Calculated properties

- GdNbB4 (space group P6/mmm): r2SCAN magnetic moment 1.2 μB per atom
- Ba3Ga3Al2Si (space group P-6m2): r2SCAN magnetic moment 0.0 μB per atom
- CsCaFeTe3 (space group Cmcm): r2SCAN magnetic moment 0.0 μB per atom
- Na4Co3O8 (space group P4132): r2SCAN+U (remark: the magnetic order is undecided) magnetic moment 0.0 μB per atom